Zr5Mn4Fe (space group P4/mmm) was studied in r2SCAN + spin-orbit coupling, where its orbital contribution to the Fe magnetic moment with spins oriented along the c axis equals 0.036 Bohr magnetons and its orbital contribution to the Fe magnetic moment with spins oriented along the a axis equals 0.036 Bohr magnetons.